Relaxed structures from a DFT study of interstitial Cr in MgZnSe2 (P-4m2)

They can include metastable forms and reference structures, such as a clean host or a free molecule. Learned potentials proposed many of the starting structures, and made any amorphous part.

A periodic cell (CrMg12Se24Zn12, charge +2, atomic moments summing to 3.3 μB), relaxed in r2SCAN+rVV10:
49
Lattice="-4.0806 -8.1612 -5.8158 4.0806 -8.1612 5.8158 -8.1612 4.0806 5.8158" pbc="T T T"
Zn -2.033 -10.242 -2.868
Zn -2.034 -6.176 -2.892
Zn -5.999 -6.051 -2.937
Se -2.017 -12.31 -1.554
Se -2.005 -4.112 -1.554
Se -6.13 -8.174 -1.487
Se -2.074 -8.199 -1.516
Se -6.15 -4.087 -1.549
Mg -4.076 -4.196 -0.13
Mg -0.024 -8.22 -0.008
Mg -8.167 -4.136 0.005
Mg -4.019 -8.195 0.092
Mg -0.07 -4.143 0.071
Mg -8.163 -8.206 0.203
Se 0.04 -14.328 1.502
Se -4.113 -10.29 1.508
Se -0.002 -10.257 1.505
Se 0.001 -6.19 1.521
Se -4.11 -6.11 1.515
Se -8.195 -2.085 1.501
Se -4.123 -2.074 1.474
Se 0.025 -2.073 1.526
Se -8.168 -6.122 1.571
Zn -2.044 -10.244 2.835
Zn -6.124 -10.259 2.923
Zn -6.126 -6.185 2.923
Zn -2.048 -6.168 2.851
Zn -6.25 -2.228 2.897
Zn -1.966 -2.16 2.885
Cr -4.082 -0.047 2.871
Se -2.108 -8.209 4.207
Se 2.086 -8.221 4.242
Se -6.111 -12.3 4.295
Se -6.123 -8.222 4.269
Se -6.127 -4.16 4.313
Se -2.068 -4.147 4.263
Se -6.113 -0.089 4.329
Mg -0.02 -8.209 5.562
Mg 0.01 -4.052 5.691
Mg -8.149 -8.201 5.795
Mg -4.096 -8.219 5.784
Mg -4.085 -4.137 5.819
Mg -8.159 4.035 5.803
Se -4.087 -6.193 7.313
Se 0.026 -6.186 7.285
Se -4.071 -2.138 7.365
Zn -6.133 -6.168 8.681
Zn -2.134 -6.098 8.714
Zn -6.124 -2.096 8.7

A periodic cell (CrMg12Se24Zn12, charge +3, atomic moments summing to 2.7 μB), relaxed in r2SCAN+rVV10:
49
Lattice="-4.0806 -8.1612 -5.8158 4.0806 -8.1612 5.8158 -8.1612 4.0806 5.8158" pbc="T T T"
Mg -4.02 -7.849 -5.525
Zn -6.074 -6.073 -2.784
Se -2.049 -12.241 -1.593
Se -6.112 -8.184 -1.567
Se -2.098 -8.19 -1.559
Se -6.133 -4.047 -1.447
Se -1.871 -3.939 -1.436
Mg -4.058 -12.18 -0.038
Mg -4.112 -8.195 0.031
Mg -8.144 -8.126 -0.032
Mg -8.184 -4.121 0.03
Mg -4.083 -4.043 0.064
Mg 0.06 -4.394 0.283
Se 0.014 -2.045 1.309
Se -0.174 -10.2 1.506
Se -8.094 -6.141 1.521
Se -4.026 -6.127 1.504
Se -8.179 -2.066 1.54
Se -4.12 -10.228 1.582
Se -4.123 -2.011 1.575
Se 0.065 -14.026 1.707
Se 0.032 -6.377 1.7
Zn 1.783 -10.202 2.763
Zn -10.115 -6.125 2.838
Zn -6.168 -10.12 2.875
Zn -6.046 -6.118 2.893
Zn -6.173 -2.111 2.897
Zn -2.089 -2.054 2.886
Zn -2.146 -10.181 3.012
Zn -2.081 -6.16 2.97
Zn -10.105 -2.031 2.985
Se -6.252 -12.348 4.297
Se -6.089 -8.145 4.321
Se -6.101 -4.097 4.32
Se -2.008 -4.079 4.26
Se -6.25 0.113 4.291
Se 2.232 -8.286 4.352
Se -2.033 -8.153 4.378
Cr -8.135 2.046 4.352
Mg -8.178 -8.105 5.75
Mg -8.195 -4.135 5.747
Mg 0.044 -8.215 5.813
Mg -4.037 -4.047 5.803
Mg -4.074 -8.188 5.875
Se 0.202 -6.107 7.247
Se -4.078 -2.018 7.303
Se -4.066 -6.105 7.494
Zn -1.745 -6.123 8.538
Zn -6.021 -2.06 8.729

A periodic cell (CrMg12Se24Zn12, charge +2, atomic moments summing to 3.4 μB), relaxed in r2SCAN+rVV10:
49
Lattice="-4.0806 -8.1612 -5.8158 4.0806 -8.1612 5.8158 -8.1612 4.0806 5.8158" pbc="T T T"
Mg -4.067 -7.955 -5.514
Zn -2.044 -10.181 -2.86
Zn -6.131 -6.089 -2.788
Zn -1.981 -6.084 -2.819
Se -2.06 -12.262 -1.537
Se -6.189 -8.154 -1.494
Se -2.121 -8.133 -1.49
Se -6.167 -4.054 -1.449
Se -1.932 -3.945 -1.441
Mg -4.094 -12.204 -0.026
Mg -0.049 -8.174 -0.037
Mg -8.239 -4.114 0.018
Mg -4.158 -8.167 0.056
Mg -4.107 -4.026 0.059
Mg 0.001 -4.258 0.317
Se -0.156 -10.207 1.485
Se -4.083 -6.101 1.531
Se -8.229 -2.04 1.509
Se -4.149 -10.229 1.567
Se -8.207 -6.112 1.555
Se -4.132 -2.005 1.596
Se -0.023 -2.02 1.553
Se 0.017 -14.092 1.699
Se 0.007 -6.301 1.682
Zn 1.857 -10.229 2.68
Zn -6.214 -10.186 2.872
Zn -6.136 -6.105 2.884
Zn -6.218 -2.041 2.882
Zn -2.146 -10.213 2.966
Zn -2.102 -6.149 2.963
Zn -2.09 -2.027 2.953
Se -6.276 -12.338 4.28
Se 2.194 -8.286 4.327
Se -6.15 -8.167 4.262
Se -2.028 -8.182 4.325
Se -6.178 -4.058 4.27
Se -2.051 -4.084 4.282
Se -6.299 0.117 4.289
Cr -8.171 2.05 4.27
Mg -4.118 -4.039 5.74
Mg -4.107 -8.205 5.763
Mg 0.034 -8.231 5.795
Mg -8.181 -8.149 5.775
Mg -4.164 0.06 5.815
Se -4.107 -6.118 7.262
Se 0.135 -6.129 7.254
Se -4.13 -2.03 7.288
Zn -1.881 -6.118 8.467
Zn -6.053 -2.062 8.754

A periodic cell (CrMg12Se24Zn12, charge +2, atomic moments summing to 3.3 μB), relaxed in r2SCAN+rVV10:
49
Lattice="-4.0806 -8.1612 -5.8158 4.0806 -8.1612 5.8158 -8.1612 4.0806 5.8158" pbc="T T T"
Mg -4.09 -8.145 -5.793
Zn -6.141 -6.101 -2.93
Zn -2.058 -6.118 -2.906
Zn -2.066 -10.206 -2.844
Se -6.21 -4.068 -1.559
Se -2.108 -12.228 -1.464
Se -6.171 -8.111 -1.502
Se -2.029 -8.143 -1.505
Se -2.019 -4.096 -1.523
Mg -4.124 -4.077 -0.2
Mg -4.1 -8.216 -0.076
Mg -0.059 -12.251 0.049
Mg -8.2 -4.094 0.013
Mg -0.022 -4.076 0.035
Mg -0.093 -8.171 0.124
Mg -4.045 -12.214 0.155
Se -8.228 -6.122 1.546
Se -4.169 -6.1 1.525
Se -8.177 -2.068 1.54
Se -4.067 -2.05 1.51
Se 0.017 -2.031 1.543
Se -0.018 -14.289 1.558
Se -0.02 -10.217 1.575
Se -4.136 -10.129 1.572
Se -0.016 -6.099 1.576
Zn -2.071 -10.186 2.901
Zn 2.015 -10.209 2.943
Zn -6.29 -6.278 2.945
Zn -2.005 -6.178 2.942
Cr -4.096 -4.072 2.931
Zn -6.228 -1.978 2.947
Zn -1.936 -1.907 2.917
Zn -6.157 -10.219 2.974
Zn 2.006 -6.107 2.994
Se -6.145 -12.26 4.312
Se -2.092 -8.168 4.315
Se 2.039 -8.173 4.31
Se -6.135 -0.017 4.341
Se -6.162 -8.199 4.369
Se -6.14 -4.135 4.371
Se -2.075 -4.026 4.382
Mg -0.011 -8.078 5.744
Mg -4.111 -8.172 5.864
Mg -4.11 -0.012 5.865
Mg -4.118 -4.077 6.071
Se -4.099 -6.174 7.413
Se -0.053 -6.153 7.376
Se -4.122 -1.992 7.438
Zn -2.071 -6.138 8.784

A periodic cell (CrMg12Se24Zn12, charge +1, atomic moments summing to 3.9 μB), relaxed in r2SCAN+rVV10:
49
Lattice="-4.0806 -8.1612 -5.8158 4.0806 -8.1612 5.8158 -8.1612 4.0806 5.8158" pbc="T T T"
Mg -4.065 -8.155 -5.783
Zn -6.133 -6.123 -2.897
Se -2.025 -12.254 -1.484
Se -6.14 -8.167 -1.531
Se -2.019 -8.226 -1.505
Se -6.153 -4.084 -1.525
Se -2.03 -4.032 -1.498
Mg -4.15 -8.252 0.002
Mg -8.153 -8.172 0.01
Cr -2.01 -6.128 0.007
Mg -8.177 -4.071 0.014
Mg -4.16 -4.01 0.009
Se -4.084 -10.236 1.547
Se -8.158 -6.124 1.528
Se -4.118 -6.135 1.527
Se 0 -14.288 1.567
Se 0.008 -10.241 1.571
Se 0.068 -6.136 1.556
Se -8.164 -2.043 1.555
Se -4.09 -2.023 1.551
Se -0.005 -2.018 1.572
Zn -6.115 -10.224 2.924
Zn -2.054 -10.208 2.922
Zn -10.188 -6.229 2.866
Zn -10.199 -2.044 2.897
Zn -6.127 -2.033 2.924
Zn -2.061 -2.05 2.928
Zn -6.194 -6.141 2.98
Zn -2.037 -6.138 2.96
Se -6.13 -12.247 4.311
Se -6.112 -8.183 4.303
Se -2.047 -8.175 4.297
Se 2.042 -8.163 4.335
Se -6.078 -4.085 4.287
Se -2.029 -4.093 4.288
Se -6.099 0.002 4.296
Mg -8.133 -8.185 5.847
Mg -4.078 -8.169 5.835
Mg -0.02 -8.154 5.837
Mg -8.064 -4.171 5.84
Mg -4.051 -4.099 5.829
Mg -0.006 -4.103 5.832
Mg -8.074 0.071 5.849
Se -4.06 -2.052 7.344
Se -4.058 -6.131 7.358
Se -0.001 -6.125 7.357
Zn -2.022 -6.114 8.746
Zn -6.09 -6.03 8.685
Zn -5.995 -2.048 8.815

A periodic cell (CrMg12Se24Zn12, atomic moments summing to 3.3 μB), relaxed in r2SCAN+rVV10 with forces of up to 0.15 eV/Å left:
49
Lattice="-4.0806 -8.1612 -5.8158 4.0806 -8.1612 5.8158 -8.1612 4.0806 5.8158" pbc="T T T"
Zn -2.128 -6.094 -2.925
Zn -6.147 -6.189 -2.817
Se -6.154 -8.252 -1.568
Se -2.086 -12.185 -1.517
Se -2.053 -8.109 -1.511
Se -6.146 -4.122 -1.518
Se -2.098 -4.059 -1.529
Mg -0.012 -12.179 0.03
Mg -4.141 -8.185 -0.046
Mg -8.161 -8.132 -0.038
Mg -0.016 -8.102 0.002
Mg -8.194 -4.078 -0.01
Mg -4.115 -4.07 0.019
Mg -4.058 -12.302 0.197
Se 0.408 -1.942 1.276
Se -4.358 -1.984 1.404
Se -0.079 -14.228 1.53
Se -4.087 -10.176 1.538
Se -0.034 -10.139 1.532
Se -8.021 -6.112 1.513
Se -4.059 -6.135 1.503
Se -0.01 -6.037 1.549
Se -8.282 -2.042 1.511
Zn -2.294 -2.123 2.669
Zn -2.06 -10.269 2.926
Zn -6.116 -10.168 2.908
Zn 1.999 -10.185 2.921
Zn -2.095 -6.231 2.929
Zn -6.042 -6.109 2.933
Zn -10.013 -6.009 2.884
Zn -6.267 -2.031 2.891
Cr -0.368 -3.57 2.982
Se -6.13 -12.206 4.246
Se -2.102 -8.248 4.275
Se -6.15 -8.141 4.309
Se 1.995 -8.126 4.293
Se -6.136 -4.053 4.296
Se -6.128 -0.018 4.256
Se -2.042 -4.458 4.604
Mg -8.171 0.05 5.716
Mg -8.169 -12.11 5.752
Mg -4.11 -8.15 5.832
Mg -0.08 -8.095 5.776
Mg -4.159 -4.053 5.89
Se 0 -6.189 7.438
Se -4.14 -6.12 7.375
Se -4.089 -1.985 7.354
Zn -2.087 -6.119 8.731
Zn -6.098 -2.021 8.735

A periodic cell (CrMg12Se24Zn12, atomic moments summing to 3.3 μB), relaxed in r2SCAN+rVV10 with forces of up to 0.24 eV/Å left:
49
Lattice="-4.0806 -8.1612 -5.8158 4.0806 -8.1612 5.8158 -8.1612 4.0806 5.8158" pbc="T T T"
Cr -3.182 -7.725 -3.082
Zn -6.232 -6.061 -2.926
Zn -2.175 -5.649 -2.357
Se -2.053 -12.359 -1.547
Se -6.063 -8.11 -1.524
Se -6.141 -4.064 -1.484
Se -1.917 -8.657 -1.2
Se -1.923 -3.594 -1.217
Mg -4.068 -12.209 0.003
Mg -8.094 -8.144 -0.002
Mg -4.095 -4.01 0.038
Mg -4.045 -8.161 0.072
Mg -8.179 -3.985 0.088
Se -0.338 -14.298 1.26
Se -8.087 -6.111 1.52
Se -4.049 -6.078 1.519
Se -0.004 -6.081 1.488
Se 0.001 -10.261 1.571
Se -4.107 -10.213 1.576
Se -4.111 -1.972 1.571
Se 0.057 -1.893 1.614
Se -8.253 -1.989 1.659
Zn -6.127 -10.205 2.937
Zn -2.059 -10.198 2.941
Zn -10.045 -6.306 2.937
Zn -6.056 -6.101 2.933
Zn -2.026 -6.113 2.899
Zn -6.174 -1.992 2.908
Zn -2.074 -2 2.932
Se 1.916 -8.114 4.194
Se -6.119 -12.235 4.318
Se -6.085 -8.145 4.291
Se -2.066 -8.139 4.283
Se -6.055 -4.051 4.29
Se -1.996 -4.057 4.26
Se -6.066 0.04 4.322
Mg -8.151 -8.119 5.746
Mg -0.041 -8.126 5.82
Mg -4.016 -4.064 5.798
Mg -4.073 -8.198 5.87
Mg -8.001 -4.109 5.906
Mg -8 0.113 5.93
Se -4.076 -6.098 7.324
Se -0.095 -6.087 7.335
Se -4.052 -2.028 7.324
Zn -2.074 -6.1 8.742
Zn -6.112 -6.026 8.652
Zn -6.114 -2.046 8.654
Mg -4.203 -4.101 11.438

A periodic cell (CrMg12Se24Zn12, charge +2, atomic moments summing to 3.3 μB), relaxed in r2SCAN+rVV10:
49
Lattice="-4.0806 -8.1612 -5.8158 4.0806 -8.1612 5.8158 -8.1612 4.0806 5.8158" pbc="T T T"
Cr -3.987 -8.174 -2.968
Zn -6.182 -6.037 -2.931
Se -2.021 -12.269 -1.566
Se -2.022 -4.046 -1.561
Se -6.064 -8.176 -1.512
Se -1.99 -8.148 -1.487
Se -6.068 -4.08 -1.532
Mg -4.046 -12.241 -0.019
Mg -8.174 -8.169 0.043
Mg -8.116 -4.075 -0.027
Mg -4.041 -4.084 -0.008
Mg -4.04 -8.152 0.182
Se 0.047 -14.306 1.461
Se -4.033 -10.246 1.533
Se 0.013 -10.25 1.498
Se -8.079 -6.105 1.508
Se 0.016 -6.062 1.501
Se -8.087 -2.038 1.487
Se -4.07 -2.031 1.483
Se 0.016 -2.032 1.458
Se -4.045 -6.071 1.555
Zn -6.082 -10.206 2.875
Zn -2.006 -10.208 2.904
Zn -10.064 -6.218 2.859
Zn -6.065 -6.11 2.942
Zn -2.005 -6.129 2.907
Zn -2.124 -2.151 2.884
Zn -6.077 -2.055 2.899
Zn -10.049 -1.931 2.861
Se -6.028 -12.257 4.222
Se -1.997 -8.17 4.25
Se 2.021 -8.166 4.187
Se -6.035 0.011 4.237
Se -6.051 -8.179 4.254
Se -6.105 -4.069 4.29
Se -2.002 -4.098 4.287
Mg -8.106 -8.089 5.678
Mg -8.101 -0.075 5.663
Mg -4.019 -8.154 5.781
Mg 0.03 -8.169 5.763
Mg -4.053 -4.088 5.793
Mg -8.045 -4.073 5.902
Se -4.035 -6.128 7.303
Se 0.038 -6.138 7.286
Se -4.031 -2.054 7.318
Zn -6.075 -6.123 8.636
Zn -6.081 -2.041 8.646
Zn -2.001 -6.123 8.656
Mg -4.053 -4.086 11.359

A periodic cell (CrMg24Se48Zn24, charge +2, atomic moments summing to 3.4 μB), relaxed in r2SCAN+rVV10:
97
Lattice="0 8.1612 11.6317 8.1612 -12.2419 0 8.1612 12.2419 0" pbc="T T T"
Se 8.312 -10.365 1.516
Se 8.176 -6.187 1.502
Se 8.135 -2.06 1.502
Se 12.247 -2.054 1.501
Se 3.952 -1.889 1.522
Cr 2.047 -0.007 1.542
Se 4.025 1.943 1.499
Se 8.172 2.023 1.494
Se 12.29 2.03 1.5
Se 4.088 6.083 1.506
Se 8.161 6.131 1.501
Se 12.251 6.155 1.5
Se 8.232 10.291 1.511
Zn 10.204 6.044 2.847
Zn 6.132 -6.139 2.874
Zn 10.21 -6.07 2.86
Zn 6.132 -1.994 2.917
Zn 10.193 -2.04 2.882
Zn 6.163 2.006 2.892
Zn 10.227 2.004 2.876
Zn 14.295 1.974 2.91
Zn 6.123 6.107 2.886
Zn 6.092 10.217 2.905
Zn 2.113 2.233 3.112
Zn 10.154 10.004 3.123
Se 6.1 -4.071 4.225
Se 6.111 4.05 4.244
Se 10.216 4.034 4.242
Se 14.331 4.045 4.229
Se 6.135 8.162 4.244
Se 10.201 -4.07 4.263
Se 2.05 0.003 4.314
Se 6.131 0.007 4.295
Se 10.208 -0.018 4.266
Se 14.288 -0.023 4.298
Se 2.067 4.201 4.379
Se 10.197 8.017 4.362
Mg 12.266 4.021 5.748
Mg 8.146 -4.075 5.762
Mg 4.124 0.018 5.847
Mg 8.191 -0.009 5.818
Mg 12.223 -0.019 5.815
Mg 8.171 4.026 5.762
Mg 16.299 4.092 5.848
Mg 8.113 8.122 5.846
Mg 12.287 8.126 5.834
Mg 4.089 8.154 5.775
Mg 8.135 12.263 5.844
Mg 4.147 4.09 5.867
Se 8.167 -6.09 7.328
Se 8.173 -2.062 7.323
Se 8.16 2.027 7.34
Se 12.256 2.023 7.327
Se 8.179 6.05 7.302
Se 12.238 6.048 7.283
Se 4.101 6.148 7.35
Se 4.083 10.173 7.325
Se 8.194 10.203 7.297
Se 12.223 10.199 7.299
Se 4.101 2.042 7.364
Se 8.165 14.29 7.351
Zn 6.106 -2.002 8.647
Zn 6.151 10.239 8.647
Zn 10.208 -2.028 8.694
Zn 10.211 2.052 8.696
Zn 6.165 6.041 8.686
Zn 2.048 6.107 8.694
Zn 10.215 6.079 8.693
Zn 14.26 6.05 8.651
Zn 10.205 10.196 8.718
Zn 6.117 14.271 8.728
Zn 10.209 14.263 8.722
Zn 6.143 2.022 8.753
Se 14.128 8.147 9.959
Se 6.293 8.152 9.968
Se 6.153 -0.036 10.118
Se 10.22 -0.01 10.073
Se 2.037 4.085 10.079
Se 6.105 4.072 10.139
Se 10.204 4.065 10.102
Se 14.296 4.077 10.106
Se 10.211 8.134 10.053
Se 6.122 12.217 10.097
Se 10.216 12.229 10.101
Se 2.047 8.159 10.161
Mg 16.113 8.123 11.38
Mg 4.303 8.182 11.38
Mg 8.216 -0.059 11.605
Mg 8.168 4.041 11.628
Mg 4.04 4.119 11.619
Mg 12.245 4.057 11.614
Mg 8.223 8.141 11.618
Mg 12.2 8.15 11.617
Mg 4.074 12.224 11.598
Mg 8.168 12.238 11.611
Mg 12.256 12.252 11.621
Mg 8.182 16.327 11.61

A periodic cell (CrMg24Se48Zn24, atomic moments summing to 3.3 μB), relaxed in r2SCAN+rVV10:
97
Lattice="0 8.1612 11.6317 8.1612 -12.2419 0 8.1612 12.2419 0" pbc="T T T"
Mg 8.159 -4.068 0
Mg 8.135 -0.005 0.005
Mg 4.087 4.109 0.009
Mg 4.003 0.032 0.098
Se 7.789 -10.212 1.222
Se 8.168 -6.099 1.525
Se 4.078 -2.071 1.545
Se 8.154 -2.037 1.532
Se 12.229 -2.031 1.527
Se 8.143 2.036 1.515
Se 12.112 2.032 1.5
Se 8.158 6.114 1.51
Se 12.241 6.099 1.51
Se 4.094 6.164 1.516
Se 8.17 10.222 1.549
Se 4.108 2.11 1.552
Zn 6.116 -6.115 2.891
Zn 10.221 -5.987 2.892
Zn 6.124 -2.044 2.928
Zn 10.188 -2.006 2.909
Zn 10.13 2.006 2.924
Zn 6.127 2.066 2.904
Zn 14.132 2.097 2.851
Zn 10.198 6 2.883
Zn 6.125 6.124 2.905
Zn 6.082 10.17 2.915
Cr 8.646 12.644 2.903
Zn 2.078 2.237 3.049
Zn 10.259 9.964 2.951
Se 6.11 -4.089 4.297
Se 10.191 -3.999 4.315
Se 6.128 0.009 4.29
Se 10.209 -0.005 4.318
Se 14.323 0.016 4.27
Se 10.185 4.017 4.304
Se 6.145 4.102 4.298
Se 14.28 4.08 4.271
Se 10.181 7.963 4.319
Se 6.119 8.158 4.304
Se 2.107 4.32 4.353
Se 10.189 11.735 4.611
Mg 8.145 -4.093 5.827
Mg 8.158 -0.01 5.824
Mg 12.255 -0.001 5.827
Mg 0.026 4.06 5.77
Mg 4.128 4.141 5.844
Mg 8.161 4.087 5.837
Mg 12.238 4.061 5.793
Mg 8.15 8.143 5.84
Mg 12.229 8.149 5.822
Mg 4.072 8.168 5.824
Mg 4.145 -0.018 5.879
Mg 8.111 12.16 5.989
Se 8.152 -6.149 7.326
Se 8.152 -2.049 7.349
Se 8.159 2.037 7.339
Se 12.246 2.038 7.338
Se 4.068 2.068 7.326
Se 12.207 6.086 7.317
Se 4.08 10.205 7.348
Se 8.134 6.112 7.374
Se 4.096 6.157 7.377
Se 12.247 10.169 7.381
Se 8.162 14.295 7.351
Se 8.092 10.108 7.453
Zn 6.121 -2.055 8.738
Zn 10.196 -2.039 8.712
Zn 10.2 2.042 8.714
Zn 6.109 2.054 8.702
Zn 2.033 6.114 8.71
Zn 10.189 6.109 8.724
Zn 14.253 6.07 8.664
Zn 10.193 10.179 8.741
Zn 6.118 14.279 8.73
Zn 10.202 14.282 8.733
Zn 6.11 6.138 8.772
Zn 6.062 10.152 8.811
Se 14.195 8.098 10.03
Se 6.099 0.019 10.071
Se 10.216 0.003 10.092
Se 2.043 4.084 10.112
Se 6.121 4.073 10.11
Se 10.198 4.074 10.107
Se 14.285 4.075 10.105
Se 10.175 8.135 10.117
Se 2.04 8.156 10.091
Se 6.111 12.246 10.105
Se 10.193 12.238 10.095
Se 6.048 8.135 10.195
Mg 16.243 8.101 11.466
Mg 8.153 0.081 11.563
Mg 4.087 4.067 11.63
Mg 12.242 4.101 11.617
Mg 12.22 8.156 11.623
Mg 8.15 12.234 11.62
Mg 12.238 12.232 11.609
Mg 8.163 16.317 11.625

A periodic cell (CrMg24Se48Zn24, charge +1, atomic moments summing to 3.9 μB), relaxed in r2SCAN+rVV10:
97
Lattice="0 8.1612 11.6317 8.1612 -12.2419 0 8.1612 12.2419 0" pbc="T T T"
Mg 4.077 -0.007 -0.001
Mg 4.078 4.07 0
Se 12.241 -2.093 1.445
Se 8.167 -10.204 1.511
Se 8.16 -6.123 1.522
Se 4.08 -2.042 1.53
Se 8.148 -2.04 1.519
Se 4.08 2.034 1.521
Se 8.152 2.037 1.518
Se 12.237 2.09 1.456
Se 4.079 6.116 1.52
Se 8.161 6.119 1.523
Se 12.24 6.122 1.521
Se 8.172 10.203 1.515
Zn 6.122 -6.113 2.893
Zn 10.198 -6.133 2.894
Zn 10.144 -2.107 2.896
Zn 6.112 -2.048 2.914
Cr 12.222 -0.011 2.901
Zn 2.046 2.044 2.9
Zn 6.111 2.045 2.905
Zn 10.139 2.1 2.914
Zn 14.336 2.104 2.898
Zn 6.122 6.112 2.894
Zn 10.199 6.128 2.895
Zn 6.174 10.139 2.891
Zn 10.208 10.194 2.91
Se 6.121 -4.086 4.285
Se 10.207 -4.095 4.287
Se 2.037 0.001 4.277
Se 6.114 0.001 4.281
Se 2.038 4.078 4.279
Se 6.115 4.08 4.28
Se 10.204 4.094 4.295
Se 14.274 4.093 4.29
Se 6.11 8.15 4.284
Se 10.197 8.156 4.284
Se 6.163 12.244 4.339
Se 10.143 -0.002 4.356
Mg 8.165 -8.158 5.806
Mg 8.156 -4.087 5.807
Mg 4.074 0.004 5.808
Mg 4.076 4.076 5.811
Mg 8.146 4.084 5.808
Mg 12.24 4.087 5.82
Mg 4.079 8.152 5.82
Mg 8.159 8.156 5.805
Mg 12.239 8.163 5.806
Mg 8.066 0 5.886
Mg 12.238 0.003 5.944
Mg 8.238 12.244 5.876
Se 8.166 -6.123 7.329
Se 8.167 -2.058 7.344
Se 4.08 2.036 7.337
Se 8.162 2.056 7.345
Se 4.08 6.115 7.336
Se 8.151 6.121 7.328
Se 12.239 6.126 7.335
Se 8.148 10.187 7.34
Se 12.238 10.203 7.329
Se 8.156 14.297 7.341
Se 12.242 2.073 7.372
Se 4.079 10.172 7.366
Zn 6.117 -2.036 8.702
Zn 10.196 -2.047 8.742
Zn 10.189 2.039 8.737
Zn 6.118 2.05 8.718
Zn 2.041 6.115 8.716
Zn 6.118 6.116 8.718
Zn 10.191 6.119 8.695
Zn 14.287 6.119 8.696
Zn 6.123 10.195 8.744
Zn 10.196 10.208 8.699
Zn 6.132 14.281 8.739
Zn 10.201 14.292 8.714
Se 6.134 -0.001 10.087
Se 10.202 -0.001 10.107
Se 2.041 4.079 10.103
Se 6.116 4.08 10.106
Se 10.18 4.09 10.093
Se 14.298 4.09 10.095
Se 2.039 8.152 10.104
Se 6.117 8.152 10.106
Se 10.164 8.163 10.072
Se 14.308 8.161 10.073
Se 6.116 12.241 10.109
Se 10.18 12.242 10.086
Mg 12.238 3.99 11.549
Mg 12.234 8.166 11.489
Mg 12.236 12.327 11.549
Mg 8.163 -4.083 11.619
Mg 8.16 0.007 11.624
Mg 4.077 4.089 11.629
Mg 8.149 4.074 11.628
Mg 8.151 8.159 11.625
Mg 8.155 12.247 11.628
Mg 8.169 16.315 11.627

A periodic cell (CrMg24Se48Zn24, charge +3, atomic moments summing to 2.7 μB), relaxed in r2SCAN+rVV10:
97
Lattice="0 8.1612 11.6317 8.1612 -12.2419 0 8.1612 12.2419 0" pbc="T T T"
Se 8.281 -10.344 1.516
Se 8.16 -6.17 1.501
Se 8.149 -2.055 1.48
Se 12.256 -2.058 1.477
Se 3.965 -1.892 1.509
Cr 2.037 0.007 1.489
Se 3.964 1.894 1.514
Se 8.149 2.039 1.484
Se 12.264 2.038 1.482
Se 4.081 6.072 1.498
Se 8.152 6.162 1.5
Se 12.242 6.159 1.505
Se 8.278 10.353 1.508
Zn 10.203 -6.04 2.841
Zn 10.194 6.021 2.84
Zn 6.121 -6.126 2.873
Zn 6.189 -2.007 2.929
Zn 10.203 -2.034 2.876
Zn 6.193 1.999 2.937
Zn 10.207 2.003 2.872
Zn 14.222 2 2.937
Zn 6.115 6.119 2.873
Zn 6.053 10.235 2.929
Zn 2.048 2.348 3.062
Zn 10.204 9.913 3.058
Se 2.04 0.01 4.122
Se 6.102 -4.07 4.236
Se 10.203 4.027 4.237
Se 6.078 4.065 4.238
Se 14.328 4.066 4.24
Se 6.132 8.173 4.237
Se 10.2 -4.058 4.258
Se 6.152 -0.008 4.3
Se 10.204 -0.017 4.262
Se 14.253 -0.008 4.301
Se 2.043 4.253 4.394
Se 10.196 7.994 4.364
Mg 8.153 4.028 5.747
Mg 12.25 4.024 5.748
Mg 8.154 -4.068 5.772
Mg 4.11 0.031 5.779
Mg 8.208 -0.019 5.844
Mg 12.196 -0.023 5.847
Mg 8.107 8.136 5.841
Mg 12.286 8.133 5.84
Mg 4.078 8.171 5.775
Mg 8.133 12.276 5.782
Mg 4.125 4.119 5.884
Mg 16.283 4.121 5.881
Se 4.078 2.034 7.327
Se 8.15 2.036 7.335
Se 12.256 2.031 7.336
Se 8.173 6.058 7.281
Se 12.231 6.054 7.279
Se 8.198 10.233 7.261
Se 12.202 10.232 7.261
Se 8.167 14.28 7.329
Se 8.175 -6.058 7.376
Se 8.177 -2.076 7.365
Se 4.071 6.181 7.379
Se 4.056 10.163 7.368
Zn 6.074 -1.97 8.636
Zn 6.161 10.272 8.631
Zn 10.196 -1.979 8.749
Zn 6.124 2.028 8.725
Zn 10.202 2.082 8.686
Zn 14.239 6.048 8.655
Zn 2.043 6.073 8.747
Zn 6.168 6.055 8.665
Zn 10.204 6.085 8.684
Zn 10.199 10.208 8.702
Zn 10.203 14.241 8.702
Zn 6.12 14.273 8.724
Se 6.325 8.173 9.932
Se 14.08 8.165 9.93
Se 10.207 8.149 10.025
Se 6.122 -0.018 10.107
Se 10.199 0.031 10.092
Se 2.042 4.053 10.088
Se 6.104 4.08 10.107
Se 10.201 4.078 10.097
Se 14.304 4.083 10.105
Se 6.116 12.226 10.103
Se 10.199 12.229 10.093
Se 2.038 8.166 10.354
Mg 4.386 8.164 11.39
Mg 16.014 8.169 11.392
Mg 8.179 -0.021 11.591
Mg 8.161 4.043 11.606
Mg 12.244 4.042 11.601
Mg 4.056 4.097 11.599
Mg 8.235 8.155 11.605
Mg 12.172 8.154 11.604
Mg 4.058 12.217 11.589
Mg 8.162 12.265 11.612
Mg 12.234 12.265 11.613
Mg 8.19 16.342 11.598
